Simulation summary

PBEsol predicts that the trigonal InScO<sub>3</sub>(11-20) surface (P3m1) (film thickness 8.4 Å) has a conduction band minimum below the vacuum level of 3.8 eV. HSE06@PBE predicts that the trigonal InGa<sub>5</sub>As<sub>6</sub>(10-10) surface (P31m) (film thickness 18.2 Å) has a calculated smallest direct gap of 1.455 eV. PET-MAD-S 1.6 (machine-learned potential) gives the tetragonal ordered Hf<sub>0.2</sub>Zr<sub>0.4</sub>Ti<sub>0.4</sub>N(110) surface (I4/mmm) (film thickness 6.7 Å) a specific surface energy of 1.4 J/m². PET-OMat-S (machine-learned potential) predicts that monoclinic ordered CdTe<sub>0.25</sub>S<sub>0.25</sub>Se<sub>0.5</sub> (Pm) has an alloy formation enthalpy from the R3m parent compounds Cd<sub>2</sub>SSe and Cd<sub>2</sub>TeSe of 9.098 meV atom⁻¹. r²SCAN predicts that the (100) surface plane of Cs₂PdI₆ (I4/mmm) (t_film = 18.5 Å) has an average distance from each atom to its closest neighbor of 2.980 angstrom, a slab thickness between the outermost nuclei of 17.37 angstrom and a minimum atomic pair distance r<sub>min</sub> of 2.649 angstrom. HSE06@PBE gives the (0001) surface of α-quartz SiO2 (P3221) (7.3 Å film) a calculated E<sub>gap</sub> of 5.5 eV. In the lab, bulk SiO2 (quartz, P3121) shows a band gap of 9.0 eV (approximate). PBE gives the Nb<sub>W</sub> defect (site 1 of 4) in monoclinic ordered WSe<sub>1.25</sub>Te<sub>0.75</sub> (Cm) (sublattice concentration 1/8) a calculated largest spacing between adjacent energy levels near the Fermi level of 0.724 eV and a calculated highest occupied to lowest unoccupied eigenvalue gap of 0.000 eV. PBEsol predicts that orthorhombic Hf<sub>4</sub>TaVNb<sub>2</sub>N<sub>8</sub> (Fmm2) has a calculated E<sub>gap</sub> of 0.0 eV. PBEsol predicts that a slab cut parallel to the (110) plane of ordered Mg<sub>0.5</sub>Cd<sub>0.5</sub> (~8 Å thick, outermost Cd replaced by Ca) has a WF of 2.5 eV. MACE-MPA-0 (machine-learned potential) predicts that the tetragonal ZrTi<sub>3</sub>VN<sub>5</sub>(110) surface (I4mm) (film thickness 6.5 Å) has a specific surface energy of 1.2 J/m². revPBE gives trigonal Cd<sub>6</sub>S<sub>3</sub>Te<sub>2</sub>Se (P31m) a directional harmonic mean hole mass ⟨1/m<sub>h</sub>*⟩⁻¹ of 0.203 m_e. PBEsol+D3 gives the orthorhombic ordered In<sub>0.8</sub>Ga<sub>0.2</sub>As(100) surface (Imm2) (film thickness 8.6 Å) (remark: doubtful: it includes the strain energy of another functional's geometry) a specific surface energy of 0.7 J/m².